DFT results

Neutral antisite Ga on the Te sublattice (GaTe) in ZnInGaSe3Te [P1] (cell size N_atoms = 35) was studied in GGA-PBEsol, where its calculated widest gap near the Fermi level equals 0.472 eV and its calculated gap between filled and empty levels equals 0.056 eV.
Within HSE06+D3(BJ), VAl2Cl8 [C2/c] is found to have a calculated widest gap near the Fermi level of 4.541 eV, a calculated gap between filled and empty levels of 4.541 eV and a largest spin moment on one atom of 2.632 μB.